Relaxed structures from a DFT study of interstitial H near the interface of amorphous Al2O3 on β-Ga2O3(-201)

They can include metastable forms and reference structures, such as a clean host or a free molecule. Learned potentials proposed many of the starting structures, and made any amorphous part.

A periodic cell (Al48Ga60HO162, charge -1), relaxed in r2SCAN:
271
Lattice="10.5862 0 0 0.3246 10.5813 0 0 0 25.3893" pbc="T T T"
Al 0.461 9.923 0.029
Ga 5.969 8.674 0.124
Ga 3.682 6.643 0.223
Ga 9.877 2.238 0.348
Ga 7.825 0.139 0.414
Ga 1.692 4.219 0.456
O 3.385 4.841 0.799
O 5.452 6.931 0.763
O 7.612 9.065 1.014
O 0.983 2.65 1.07
O 6.204 4.013 1.148
O 0.407 5.506 1.053
O 8.393 6.125 1.141
O 4.766 9.948 1.082
O 9.588 0.46 1.165
O 6.654 1.432 1.24
O 3.882 1.901 1.226
O 2.605 7.69 1.26
O 10.491 8.488 1.29
O 1.846 10.42 1.298
O 8.796 3.381 1.372
Ga 6.456 5.873 2.014
Ga 4.342 3.752 2.082
Ga 2.077 1.589 2.228
Ga 1.041 7.179 2.24
Ga 8.691 8.014 2.179
Ga 3.212 9.265 2.161
Ga 5.064 0.784 2.419
Ga 7.269 2.889 2.48
Ga 9.378 4.939 2.47
Ga 10.841 10.103 2.628
O 2.756 3.206 3.138
O 4.938 5.301 3.111
O 7.12 7.351 3.135
O 9.897 6.708 3.242
O 3.314 0.372 3.285
O 5.503 2.515 3.321
O 7.666 4.628 3.343
O 2.075 6.021 3.41
O 4.289 8.176 3.397
O 1.492 8.821 3.394
O 9.257 9.437 3.44
O 0.628 1.067 3.476
O 10.521 3.915 3.548
O 6.458 10.242 3.489
O 8.33 1.752 3.579
Ga 3.787 6.485 3.959
Ga 5.987 8.521 4.014
Ga 1.659 4.35 4.069
Ga 7.793 0.091 4.155
Ga 10.01 2.254 4.153
Ga 3.186 0.52 5.149
Ga 9.748 6.878 5.123
Ga 5.371 2.646 5.187
Ga 7.556 4.763 5.199
Ga 1.378 8.948 5.24
O 4.889 0.954 5.71
O 7.07 3.075 5.746
O 9.261 5.202 5.725
O 0.843 7.274 5.742
O 3.063 9.429 5.748
O 4.211 3.842 5.926
O 1.479 4.486 5.934
O 6.405 5.96 5.936
O 3.661 6.606 5.864
O 8.605 8.052 5.947
O 5.858 8.709 5.896
O 7.682 0.256 5.994
O 2.052 1.715 5.956
O 9.862 2.38 5.998
O 10.789 10.159 5.978
Ga 4.844 5.38 6.93
Ga 4.098 8.348 6.938
Ga 0.498 1.13 6.981
Ga 8.099 2.017 7.013
Ga 2.67 3.251 6.966
Ga 10.285 4.14 6.986
Ga 1.893 6.228 6.957
Ga 7.049 7.484 6.95
Ga 9.231 9.582 6.982
Ga 6.247 10.48 6.968
O 9.308 0.758 8.015
O 6.54 1.436 8.014
O 0.91 2.894 7.997
O 8.733 3.558 8.021
O 3.099 5.018 7.986
O 0.345 5.655 8.027
O 5.282 7.121 7.975
O 2.531 7.768 7.966
O 7.458 9.225 7.992
O 4.714 9.885 7.99
O 1.526 0.07 8.232
O 3.705 2.199 8.217
O 5.874 4.327 8.215
O 8.068 6.435 8.246
O 10.251 8.534 8.26
Ga 3.232 0.507 8.753
Ga 5.393 2.647 8.779
Ga 7.569 4.75 8.78
Ga 9.771 6.846 8.808
Ga 1.385 8.955 8.76
Ga 0.767 3.05 9.847
Ga 2.954 5.161 9.848
Ga 5.163 7.252 9.83
Ga 7.33 9.37 9.837
Ga 9.186 0.888 9.863
O 0.283 1.367 10.447
O 2.46 3.485 10.439
O 4.643 5.6 10.465
O 6.844 7.706 10.481
O 9.003 9.798 10.508
O 3.102 0.654 10.632
O 8.027 2.103 10.632
O 3.995 8.444 10.611
O 1.26 9.092 10.643
O 6.176 10.574 10.628
O 5.272 2.787 10.66
O 10.197 4.25 10.656
O 7.456 4.875 10.67
O 1.798 6.346 10.692
O 9.616 7.024 10.718
Ga 1.351 0.295 11.637
Ga 6.458 1.549 11.619
Ga 8.656 3.628 11.642
Ga 7.852 6.554 11.639
Ga 2.474 7.87 11.65
Ga 10.159 8.744 11.629
Ga 4.609 9.997 11.594
Ga 3.514 2.419 11.662
Ga 5.667 4.523 11.71
Ga 0.244 5.762 11.708
O 4.73 1.178 12.727
O 1.99 1.801 12.681
O 6.927 3.306 12.741
O 4.12 3.946 12.704
O 6.318 6.06 12.721
O 2.861 9.61 12.677
O 10.704 10.276 12.66
O 7.507 0.496 12.839
O 9.106 5.453 12.809
O 0.628 7.544 12.828
O 8.43 8.177 12.845
O 5.613 8.921 12.833
O 9.698 2.596 12.866
O 1.276 4.69 12.896
O 3.434 6.855 12.979
Ga 9.22 0.904 13.354
Ga 0.819 2.998 13.401
Ga 7.207 9.501 13.435
Ga 2.957 5.147 13.47
Ga 5.145 7.26 13.464
H 8.604 7.718 13.694
Al 2.799 9.741 14.441
Al 4.655 1.238 14.52
Al 6.883 3.384 14.528
Al 9.175 5.448 14.624
Al 0.599 7.629 14.637
O 6.29 1.77 15.02
O 4.452 10.175 14.962
O 8.542 3.857 15.107
O 1.299 0.249 15.163
O 9.084 0.979 15.198
O 0.739 2.92 15.24
O 5.677 4.542 15.213
O 0.208 5.962 15.151
O 2.188 8.244 15.184
O 2.891 5.065 15.289
O 8.054 6.701 15.266
O 5.36 7.39 15.315
O 7.249 9.524 15.27
O 3.527 2.326 15.38
O 9.993 8.746 15.404
Al 6.462 6.082 15.896
Al 1.863 1.724 16.024
Al 7.306 0.685 16.13
Al 4.075 3.916 16.108
Al 9.65 2.72 16.231
Al 5.564 9.066 16.183
Al 10.525 10.36 16.162
Al 1.373 5.149 16.466
Al 8.484 8.339 16.487
Al 2.356 8.313 16.99
O 5.653 0.137 17.089
O 0.108 1.372 17.136
O 7.983 2.235 17.099
O 10.478 4.173 17.203
O 8.73 10.185 17.238
O 6.769 8.091 17.344
O 3.963 9.053 17.274
O 2.653 4.166 17.448
O 6.973 5.259 17.365
O 1.516 6.783 17.356
O 1.045 9.458 17.457
O 2.605 1.037 17.56
O 5.111 3.537 17.675
O 9.324 7.195 17.712
Al 4.096 0.149 17.933
Al 6.982 3.405 18.102
Al 1.075 0.426 18.299
Al 8.224 5.945 18.372
Al 3.818 4.115 18.736
Al 0.344 7.419 18.704
Al 7.799 0.549 18.822
Al 10.218 4.099 18.935
O 8.462 4.254 18.997
Al 6.631 8.275 19.122
O 6.624 1.916 19.18
O 10.707 5.744 19.562
O 2.109 7.905 19.619
O 4.368 0.445 19.677
O 4.18 5.565 19.661
O 7.485 6.806 19.722
O 4.926 8.342 19.709
O 7.553 9.637 19.703
O 9.161 0.69 19.876
O 0.474 2.868 19.861
O 10.304 8.584 19.922
O 1.179 0.165 19.964
O 3.491 2.935 20.007
Al 3.613 7.177 20.119
Al 5.216 2.066 20.291
Al 1.944 3.064 20.832
Al 4.417 9.712 20.805
Al 10.535 1.27 20.911
Al 1.232 9.098 20.864
Al 9.06 9.606 20.872
O 5.817 3.719 20.969
Al 5.033 5.296 21.346
Al 0.329 5.817 21.315
Al 7.99 6.495 21.401
O 1.67 4.656 21.673
O 9.241 5.234 21.827
O 4.095 6.86 21.798
O 2.92 9.418 21.77
O 8.647 8.033 21.926
O 10.603 10.235 21.916
O 5.398 1.472 21.978
O 1.577 1.815 21.96
O 0.908 7.328 21.994
O 6.41 6.236 22.074
O 5.564 9.311 22.071
O 9.5 2.206 22.225
O 8.149 10.562 22.296
Al 6.17 0.066 22.745
Al 5.612 3.13 22.774
O 4.291 4.402 22.763
Al 5.488 7.643 22.831
Al 8.893 3.727 22.895
Al 9.259 0.645 23.221
Al 2.651 4.748 23.183
O 7.198 3.698 23.487
Al 3.106 9.406 23.567
Al 1.742 1.709 23.688
Al 0.985 7.365 23.734
Al 8.63 8.273 23.685
O 6.921 7.953 23.986
O 3.064 0.527 24.095
O 2.064 3.395 24.151
O 2.201 6.134 24.197
O 9.871 7.025 24.226
O 4.276 8.163 24.175
O 1.525 8.949 24.249
O 0.238 1.014 24.348
O 5.281 2.409 24.407
O 9.767 4.142 24.386
O 9.415 9.716 24.387
O 6.21 10.491 24.491
O 8.265 1.655 24.654
Al 4.501 0.959 25.15
Al 6.831 2.873 25.158
Al 9.59 5.641 25.29

A periodic cell (Al48Ga60HO162, charge +1), relaxed in r2SCAN:
271
Lattice="10.5862 0 0 0.3246 10.5813 0 0 0 25.3893" pbc="T T T"
Al 0.458 9.936 0.032
Ga 5.967 8.683 0.129
Ga 3.676 6.658 0.22
Ga 7.825 0.146 0.423
Ga 9.876 2.254 0.355
Ga 1.685 4.237 0.447
O 3.374 4.857 0.823
O 5.445 6.943 0.786
O 7.602 9.078 1.039
O 0.981 2.673 1.091
O 0.396 5.519 1.076
O 4.761 9.953 1.104
O 9.588 0.47 1.181
O 3.878 1.913 1.241
O 6.202 4.021 1.163
O 8.386 6.138 1.165
O 6.649 1.435 1.266
O 2.607 7.692 1.285
O 10.485 8.492 1.311
O 1.846 10.429 1.315
O 8.808 3.387 1.408
Ga 6.454 5.883 2.021
Ga 4.338 3.761 2.087
Ga 2.076 1.6 2.232
Ga 1.037 7.184 2.244
Ga 8.689 8.022 2.186
Ga 3.211 9.275 2.165
Ga 5.068 0.791 2.418
Ga 7.268 2.897 2.483
Ga 9.38 4.945 2.477
Ga 10.841 10.11 2.631
O 4.937 5.308 3.132
O 2.762 3.208 3.168
O 7.12 7.357 3.159
O 3.316 0.382 3.297
O 5.503 2.523 3.335
O 9.894 6.713 3.261
O 7.666 4.636 3.359
O 2.068 6.031 3.433
O 4.284 8.188 3.421
O 1.488 8.829 3.408
O 0.629 1.073 3.493
O 9.259 9.443 3.46
O 6.452 10.255 3.514
O 8.323 1.765 3.602
O 10.517 3.928 3.575
Ga 3.782 6.495 3.953
Ga 5.986 8.533 4.011
Ga 10.008 2.261 4.149
Ga 1.657 4.356 4.069
Ga 7.793 0.099 4.153
Ga 3.193 0.518 5.15
Ga 9.755 6.879 5.129
Ga 5.377 2.646 5.19
Ga 7.56 4.764 5.205
Ga 1.382 8.95 5.245
O 4.89 0.959 5.723
O 9.262 5.207 5.737
O 7.071 3.081 5.758
O 0.846 7.279 5.752
O 3.064 9.433 5.759
O 4.221 3.839 5.939
O 1.489 4.486 5.939
O 6.411 5.959 5.947
O 3.664 6.605 5.867
O 5.864 8.708 5.899
O 7.688 0.256 5.997
O 2.062 1.71 5.965
O 9.869 2.382 6.001
O 8.611 8.051 5.953
O 10.795 10.16 5.985
Ga 4.849 5.38 6.931
Ga 7.053 7.487 6.949
Ga 4.099 8.348 6.935
Ga 0.505 1.127 6.978
Ga 8.107 2.02 7.01
Ga 2.678 3.248 6.964
Ga 10.29 4.14 6.983
Ga 1.899 6.231 6.956
Ga 9.235 9.584 6.98
Ga 6.255 10.479 6.965
O 9.315 0.763 8.012
O 6.548 1.437 8.008
O 0.919 2.891 7.988
O 8.733 3.565 8.014
O 3.104 5.02 7.986
O 0.349 5.657 8.016
O 5.279 7.122 7.97
O 2.531 7.773 7.969
O 7.463 9.228 7.989
O 4.722 9.882 7.986
O 1.536 0.063 8.227
O 3.715 2.193 8.211
O 5.883 4.324 8.21
O 8.077 6.432 8.226
O 10.263 8.531 8.24
Ga 3.241 0.501 8.746
Ga 5.402 2.644 8.77
Ga 7.573 4.758 8.776
Ga 9.775 6.85 8.786
Ga 1.384 8.956 8.773
Ga 0.797 3.021 9.836
Ga 2.978 5.147 9.846
Ga 5.164 7.253 9.825
Ga 7.344 9.366 9.838
Ga 9.202 0.877 9.861
O 0.304 1.345 10.423
O 2.484 3.47 10.414
O 4.663 5.593 10.438
O 6.85 7.695 10.428
O 9.023 9.789 10.469
O 3.122 0.635 10.614
O 8.045 2.097 10.613
O 5.295 2.777 10.641
O 10.226 4.228 10.598
O 4.006 8.435 10.619
O 1.248 9.081 10.643
O 6.19 10.576 10.601
O 7.473 4.889 10.652
O 1.825 6.337 10.665
O 9.649 6.995 10.674
Ga 1.353 0.263 11.621
Ga 6.482 1.534 11.617
Ga 3.538 2.406 11.645
Ga 8.681 3.634 11.607
Ga 7.881 6.613 11.649
Ga 4.639 9.992 11.597
Ga 5.695 4.524 11.688
Ga 0.269 5.742 11.651
Ga 2.453 7.874 11.653
Ga 10.078 8.714 11.7
O 2.006 1.785 12.639
O 4.743 1.177 12.701
O 6.942 3.297 12.708
O 4.128 3.955 12.66
O 9.15 5.372 12.721
O 6.326 6.069 12.691
O 2.878 9.605 12.662
O 10.705 10.269 12.657
O 7.528 0.474 12.829
O 9.73 2.583 12.821
O 0.659 7.533 12.808
O 8.48 8.112 12.775
O 5.677 8.939 12.825
O 1.291 4.678 12.866
O 3.447 6.854 12.956
Ga 9.228 0.912 13.349
Ga 0.849 2.977 13.376
Ga 5.151 7.29 13.412
Ga 7.343 9.413 13.412
Ga 2.969 5.147 13.454
H 8.002 7.159 14.279
Al 2.815 9.733 14.426
Al 4.676 1.214 14.502
Al 6.903 3.354 14.495
Al 9.285 5.317 14.498
Al 0.555 7.651 14.625
O 4.47 10.152 14.93
O 6.309 1.753 14.981
O 8.575 3.81 15.046
O 8.014 6.534 15.039
O 1.331 0.275 15.131
O 0.21 5.965 15.123
O 9.117 0.978 15.195
O 0.759 2.936 15.213
O 5.67 4.497 15.161
O 2.162 8.254 15.165
O 2.908 5.068 15.27
O 5.411 7.389 15.271
O 7.3 9.51 15.272
O 3.547 2.316 15.353
O 9.989 8.781 15.45
Al 6.408 6.014 15.82
Al 1.889 1.75 16.022
Al 7.307 0.725 16.14
Al 4.074 3.901 16.092
Al 10.635 10.397 16.096
Al 9.661 2.722 16.224
Al 5.591 9.077 16.163
Al 1.381 5.153 16.458
Al 8.52 8.561 16.66
O 5.643 0.165 17.048
Al 2.363 8.315 16.974
O 0.142 1.393 17.113
O 7.978 2.293 17.051
O 10.478 4.183 17.186
O 3.98 9.046 17.246
O 7.027 5.302 17.273
O 1.516 6.787 17.344
O 8.695 10.277 17.305
O 2.655 4.146 17.42
O 6.797 8.151 17.359
O 1.075 9.488 17.436
O 2.624 1.045 17.549
O 5.128 3.598 17.655
O 9.32 7.248 17.692
Al 4.105 0.145 17.923
Al 6.99 3.427 18.081
Al 1.093 0.448 18.299
Al 8.223 5.987 18.346
Al 3.815 4.131 18.725
Al 0.36 7.429 18.715
Al 7.77 0.565 18.884
Al 10.203 4.114 18.923
O 8.444 4.288 18.969
Al 6.609 8.286 19.144
O 6.61 1.941 19.158
O 10.687 5.759 19.554
O 2.092 7.912 19.614
O 4.375 0.448 19.669
O 4.163 5.577 19.659
O 7.473 6.813 19.711
O 4.905 8.352 19.715
O 7.533 9.644 19.735
O 9.139 0.708 19.915
O 0.459 2.883 19.855
O 10.295 8.602 19.916
O 1.164 0.18 19.964
O 3.484 2.943 19.988
Al 3.595 7.185 20.13
Al 5.206 2.08 20.29
Al 1.937 3.075 20.82
Al 4.407 9.727 20.81
Al 10.528 1.284 20.923
Al 1.221 9.114 20.867
Al 9.056 9.609 20.893
O 5.806 3.727 20.97
Al 5.02 5.304 21.347
Al 0.318 5.822 21.312
Al 7.981 6.496 21.395
O 1.662 4.666 21.666
O 9.234 5.237 21.83
O 4.079 6.865 21.807
O 2.908 9.427 21.771
O 8.641 8.033 21.927
O 10.6 10.24 21.93
O 5.395 1.478 21.978
O 1.57 1.83 21.956
O 0.899 7.332 21.996
O 6.4 6.247 22.068
O 5.543 9.319 22.087
O 9.496 2.214 22.246
O 8.142 10.556 22.325
Al 6.157 0.072 22.756
Al 5.603 3.139 22.773
O 4.282 4.408 22.768
Al 5.479 7.646 22.836
Al 8.888 3.739 22.906
Al 9.254 0.653 23.232
Al 2.641 4.759 23.177
O 7.189 3.707 23.495
Al 3.099 9.41 23.568
Al 1.734 1.72 23.684
Al 0.975 7.372 23.735
Al 8.622 8.287 23.683
O 6.913 7.96 23.996
O 3.053 0.532 24.102
O 2.053 3.407 24.155
O 2.188 6.135 24.215
O 9.863 7.038 24.238
O 4.263 8.159 24.192
O 1.52 8.953 24.263
O 0.234 1.026 24.363
O 5.27 2.418 24.413
O 9.753 4.151 24.411
O 9.408 9.726 24.407
O 6.197 10.498 24.508
O 8.257 1.671 24.68
Al 4.486 0.972 25.15
Al 6.819 2.883 25.155
Al 9.581 5.658 25.301

A periodic cell (Al48Ga60HO162, net moment 1 μB), relaxed in r2SCAN:
271
Lattice="10.5862 0 0 0.3246 10.5813 0 0 0 25.3893" pbc="T T T"
Al 0.458 9.93 0.035
Ga 5.965 8.681 0.13
Ga 3.677 6.652 0.225
Ga 7.823 0.145 0.423
Ga 9.875 2.247 0.356
Ga 1.686 4.23 0.455
O 3.378 4.85 0.81
O 5.447 6.939 0.774
O 7.605 9.072 1.026
O 0.981 2.662 1.08
O 0.4 5.515 1.065
O 4.761 9.953 1.093
O 9.586 0.466 1.175
O 3.878 1.909 1.235
O 6.2 4.019 1.156
O 8.387 6.134 1.154
O 6.649 1.436 1.253
O 2.603 7.694 1.272
O 10.487 8.491 1.301
O 1.844 10.426 1.308
O 8.8 3.387 1.389
Ga 6.453 5.88 2.019
Ga 4.338 3.759 2.087
Ga 2.075 1.596 2.233
Ga 1.038 7.184 2.244
Ga 8.688 8.02 2.184
Ga 3.209 9.271 2.166
Ga 5.064 0.789 2.421
Ga 7.266 2.896 2.484
Ga 9.377 4.944 2.476
Ga 10.84 10.108 2.633
O 4.936 5.306 3.121
O 7.118 7.356 3.146
O 2.757 3.209 3.152
O 3.314 0.378 3.292
O 5.502 2.52 3.329
O 9.894 6.712 3.252
O 7.664 4.633 3.352
O 2.071 6.026 3.42
O 4.285 8.183 3.409
O 1.489 8.826 3.402
O 9.256 9.442 3.449
O 0.627 1.072 3.484
O 6.455 10.249 3.5
O 8.327 1.759 3.589
O 10.519 3.922 3.559
Ga 3.783 6.491 3.959
Ga 5.985 8.528 4.014
Ga 1.657 4.355 4.071
Ga 7.792 0.096 4.156
Ga 10.008 2.259 4.154
Ga 9.752 6.877 5.128
Ga 3.191 0.516 5.152
Ga 5.375 2.644 5.191
Ga 7.558 4.763 5.205
Ga 1.381 8.947 5.246
O 4.892 0.954 5.717
O 9.263 5.202 5.729
O 0.847 7.274 5.746
O 7.073 3.076 5.751
O 3.065 9.428 5.753
O 4.217 3.839 5.931
O 1.485 4.484 5.937
O 6.407 5.96 5.939
O 3.661 6.604 5.867
O 8.608 8.052 5.947
O 5.861 8.709 5.898
O 7.686 0.256 5.996
O 2.058 1.71 5.959
O 9.867 2.38 6
O 10.791 10.16 5.978
Ga 4.848 5.379 6.931
Ga 7.052 7.486 6.949
Ga 4.096 8.347 6.94
Ga 0.503 1.125 6.979
Ga 8.105 2.019 7.014
Ga 2.676 3.247 6.964
Ga 10.288 4.139 6.987
Ga 1.896 6.229 6.96
Ga 9.234 9.582 6.981
Ga 6.253 10.477 6.969
O 9.315 0.76 8.013
O 6.546 1.435 8.011
O 0.918 2.887 7.99
O 8.732 3.563 8.017
O 3.103 5.015 7.986
O 0.348 5.655 8.019
O 5.279 7.119 7.971
O 2.53 7.771 7.972
O 7.462 9.226 7.99
O 4.719 9.88 7.989
O 1.533 0.063 8.231
O 3.712 2.192 8.213
O 5.88 4.324 8.212
O 8.074 6.432 8.228
O 10.26 8.531 8.244
Ga 3.238 0.5 8.752
Ga 5.4 2.643 8.776
Ga 7.571 4.757 8.782
Ga 9.773 6.849 8.793
Ga 1.382 8.954 8.78
Ga 0.795 3.018 9.837
Ga 2.976 5.144 9.846
Ga 5.162 7.25 9.826
Ga 7.343 9.362 9.839
Ga 9.2 0.873 9.862
O 0.299 1.344 10.438
O 2.48 3.468 10.428
O 6.845 7.695 10.444
O 4.66 5.592 10.452
O 9.019 9.787 10.486
O 3.118 0.635 10.625
O 8.045 2.093 10.625
O 10.224 4.224 10.61
O 4.005 8.431 10.63
O 6.189 10.572 10.612
O 5.292 2.776 10.651
O 7.469 4.887 10.664
O 1.823 6.332 10.677
O 9.644 6.994 10.686
O 1.245 9.081 10.654
Ga 1.352 0.26 11.629
Ga 6.48 1.531 11.62
Ga 8.679 3.632 11.611
Ga 4.637 9.989 11.6
Ga 3.535 2.404 11.652
Ga 5.692 4.521 11.695
Ga 0.266 5.738 11.655
Ga 7.879 6.61 11.657
Ga 2.452 7.87 11.657
Ga 10.077 8.711 11.708
O 4.741 1.175 12.713
O 2.007 1.779 12.66
O 6.941 3.294 12.72
O 4.128 3.949 12.679
O 9.148 5.367 12.735
O 6.327 6.063 12.712
O 2.877 9.603 12.673
O 10.707 10.264 12.677
O 7.521 0.477 12.848
O 9.723 2.585 12.841
O 0.657 7.53 12.821
O 8.478 8.103 12.798
O 5.669 8.941 12.843
O 1.284 4.679 12.885
O 3.441 6.856 12.973
Ga 9.225 0.909 13.351
Ga 0.847 2.975 13.38
Ga 5.148 7.287 13.417
Ga 7.341 9.408 13.413
Ga 2.967 5.145 13.457
H 8.007 7.157 14.283
Al 2.813 9.731 14.432
Al 4.674 1.214 14.506
Al 6.9 3.352 14.499
Al 9.284 5.314 14.507
Al 0.554 7.649 14.629
O 4.466 10.155 14.948
O 6.305 1.755 15
O 1.33 0.269 15.147
O 8.569 3.811 15.067
O 0.207 5.965 15.14
O 8.016 6.539 15.053
O 9.115 0.979 15.206
O 0.757 2.933 15.224
O 5.667 4.493 15.174
O 2.16 8.253 15.175
O 2.904 5.066 15.279
O 5.407 7.387 15.284
O 7.299 9.509 15.282
O 3.546 2.314 15.366
O 9.989 8.779 15.46
Al 6.407 6.013 15.822
Al 1.889 1.748 16.027
Al 7.31 0.719 16.141
Al 4.073 3.901 16.096
Al 10.631 10.395 16.103
Al 9.661 2.716 16.229
Al 5.591 9.074 16.167
Al 1.38 5.151 16.461
Al 8.518 8.556 16.656
Al 2.363 8.313 16.978
O 5.647 0.158 17.063
O 0.139 1.388 17.124
O 7.981 2.282 17.071
O 10.477 4.181 17.195
O 7.023 5.301 17.28
O 3.978 9.043 17.256
O 8.7 10.27 17.308
O 2.652 4.145 17.43
O 1.519 6.784 17.354
O 6.798 8.148 17.365
O 1.073 9.481 17.447
O 2.623 1.042 17.557
O 5.127 3.595 17.665
O 9.319 7.246 17.697
Al 4.104 0.142 17.926
Al 6.989 3.426 18.087
Al 1.092 0.442 18.303
Al 8.219 5.988 18.348
Al 3.814 4.131 18.73
Al 0.359 7.431 18.715
Al 7.774 0.571 18.878
Al 10.202 4.116 18.928
O 8.443 4.291 18.976
Al 6.611 8.29 19.146
O 6.61 1.943 19.167
O 10.688 5.761 19.557
O 2.093 7.912 19.62
O 4.372 0.45 19.672
O 4.164 5.578 19.661
O 7.473 6.817 19.714
O 4.907 8.354 19.716
O 7.535 9.65 19.735
O 9.142 0.71 19.911
O 0.458 2.886 19.86
O 10.295 8.603 19.918
O 1.166 0.18 19.968
O 3.482 2.945 19.994
Al 3.597 7.187 20.13
Al 5.204 2.081 20.292
Al 1.935 3.078 20.825
Al 4.407 9.728 20.812
Al 10.528 1.285 20.925
Al 1.221 9.113 20.872
Al 9.055 9.613 20.892
O 5.805 3.729 20.971
Al 5.02 5.305 21.35
Al 0.318 5.825 21.315
Al 7.982 6.5 21.397
O 1.663 4.668 21.669
O 9.232 5.238 21.827
O 4.081 6.866 21.806
O 2.91 9.428 21.773
O 8.641 8.036 21.928
O 10.599 10.241 21.927
O 5.394 1.479 21.977
O 1.57 1.831 21.958
O 0.898 7.336 21.995
O 6.4 6.248 22.069
O 5.551 9.32 22.08
O 9.496 2.215 22.24
O 8.143 10.563 22.317
Al 6.16 0.073 22.754
Al 5.604 3.139 22.777
O 4.281 4.408 22.767
Al 5.48 7.65 22.837
Al 8.887 3.737 22.904
Al 9.254 0.654 23.234
Al 2.641 4.758 23.182
O 7.19 3.706 23.492
Al 3.099 9.412 23.571
Al 1.734 1.719 23.688
Al 0.976 7.372 23.736
Al 8.623 8.283 23.688
O 6.914 7.959 23.992
O 3.056 0.534 24.099
O 2.054 3.406 24.154
O 2.192 6.14 24.205
O 9.864 7.034 24.233
O 4.267 8.166 24.184
O 1.519 8.955 24.257
O 0.234 1.023 24.357
O 5.273 2.415 24.411
O 9.757 4.152 24.398
O 9.41 9.723 24.399
O 6.199 10.496 24.501
O 8.259 1.665 24.669
Al 4.491 0.967 25.153
Al 6.822 2.879 25.16
Al 9.584 5.653 25.298
